Computed values

## Heusler Rh2MnSn [Fm-3m], (331) surface
r2SCAN results
work function: 4.32 eV

## D03 AlFe3, (311) face
r2SCAN results
work function: 3.96 eV